Simulation summary

PBE run on rock salt PbS, neutral S interstitial (S_i), supercell of 32 atoms finished: largest host-atom relaxation distance = 0.998 Å
r2SCAN run on (1 0 0) SSiZr surface (space group No. 129), 5.3 Å thick finished: average nearest-neighbor distance = 2.560 Å, distance between the top and bottom atomic planes of the slab = 3.599 Å, shortest interatomic distance = 2.484 Å
PET-OMat-S (machine-learned potential) run on CNNb2 (space group No. 164), neutral vacancy on the C sublattice (V_C), in-plane strain: +2% biaxial, plane: (0001), cell size: 36 atoms, μi = μi(pure element) finished: formation energy E_f = 1.0 eV
PBEsol run on O6Pb2ScTa (space group No. 38) finished: a-axis lattice constant = 8.092 Å, b-axis length = 5.757 Å, unit cell dimension c = 5.829 Å
PBE run on (0 0 1) rock salt CNb surface, 4.5 Å thick finished: D(E) averaged from about 0.2 eV below to about 0.2 eV above EF = 0.379 states/eV per atom
PET-OMat-S (machine-learned potential) run on BiCuInZr (space group No. 129) finished: atomic volume = 21 Å³/atom
r2SCAN run on (11-20) CdSnTe3 surface (space group No. 160), 6.6 Å thick finished: work function = 5.0 eV
MEAM (force field) run on CoFe4Ni2 (space group No. 166) finished: Hill-averaged shear modulus GH = 62.26 GPa, VRH-averaged elastic modulus E = 167.9 GPa, elastic stiffness constant C11 = 312.2 GPa, elastic stiffness constant C12 = 137.9 GPa, elastic stiffness constant C13 = 103.2 GPa, elastic stiffness constant C33 = 352.9 GPa
PBEsol run on AgInTe2 (space group I-42d), (110) surface, 7.0 Å film (remark: doubtful: it includes the strain energy of another functional's geometry) finished: surface energy γ = 0.3 J m-2
r²SCAN+D3(BJ) run on Br3Sb (space group No. 148), Cd dopant on a Sb site (Cd_Sb), 1 of 8 replaced finished: a-axis lattice constant = 7.012 Å, unit cell dimension c = 19.00 Å, average nearest-neighbor distance at the 6-coordinate dopant site = 2.780 Å, relative change in volume per atom = -5.191 %
PET-OMat-S (machine-learned potential) run on Al2CoRh (space group No. 123), neutral vacancy on the Al sublattice (V_Al), vs. pure elements, 32 atoms/cell finished: formation energy E_f = 2.8 eV
rSCAN run on 1T-Se2Ti, nanosheet, 1-layer slab (remark: doubtful: it includes the strain energy of another functional's geometry) finished: formation energy from the elements = -1.3 eV/atom